A sheet of 2H-NbTe2 [P63/mmc] (3 layers) was studied in r²SCAN+D3(BJ), where its work function equals 5.26 eV.

SrAu2In [P63/mmc, hexagonal] was studied in hybrid DFT (HSE06), where its electronic DOS in a window of about ±0.2 eV centered on the Fermi energy equals 0.369 states/eV per atom.

the Na4InBr5(100) surface [I4/m, tetragonal] (14.4 Å thin film) was studied in DFT (LDA) (remark: doubtful: it includes the strain energy of another functional's geometry), where its surface formation energy equals 0.26 J m-2.

ZrPtPd2 [Cmcm, orthorhombic] was studied in EAM (force field), where its minimum optical phonon frequency ω_min at the Γ point (imaginary modes negative) equals 32.03 1/cm.

A Se_S^0 center (site 2 of 3) in Pb7S3Se4 [Cm, monoclinic] (42-atom cell, chemical potentials of the pure elements) was studied in DFT (LDA) (remark: doubtful: it includes the strain energy of another functional's geometry), where its formation enthalpy equals 0.06 eV.

Within HISS, a Sn_Y center in yttrium hexaboride [Pm-3m, cubic] (1 out of 8) is found to have an electronic DOS in a window of about ±0.4 eV centered on the Fermi energy of 0.108 states/eV per atom.

Within DFT (r2SCAN), a Ni_Rh center in Rh2PdSb [I4/mmm, tetragonal] (1 out of 16) is found to have a ΔE_sub of 0.24 eV.

wolframite-type scandium niobate [P2/c, monoclinic] was studied in DFT (PBEsol), where its E_form equals -3.16 eV per atom.